DFT results

Q: What does LAK on r2SCAN geometries give for a Zn atom (bonded to 4 O; 3.83 Å from the defect) at an O vacancy (charge 0; the missing O was bonded to 3 In and 1 Zn; nearest metals Zn at 1.9 Å, In at 2.1 Å, In at 2.2 Å, In at 2.7 Å and Zn at 3.3 Å) in In-Zn-O in the amorphous phase (In:Zn at. ratio 1:1) (remark: such values missed their lab check; a learned potential made the glass; the structure isn't a minimum in HSE06; it may ionize in a larger cell)?
A: The quadrupole coupling C_Q of ⁶⁷Zn is 29.5 MHz.